DFT results

Q: What does ωB97X-D3(BJ) give for the gas-phase abstraction Ru(C6H6)(chd) + OH → Ru(cyclo[CH2CHCHCHCHCH])(C6H6) + H2O (chd: 1,3-cyclohexadiene)?
A: The 298 K reaction entropy at 1 bar is 11.7 J/(mol K) and the ΔZPE_rxn is -2.8 kJ/mol.